Calculated properties

monoclinic Mg$_{2}$GeSiN$_{4}$ (space group No. 7), [001] axis strained uniaxially by -1.5%
functional: DFT (PBE)
longest Ge bond length in the first coordination shell: 1.883 angstrom
strain averaged over the two transverse directions: 0.398 %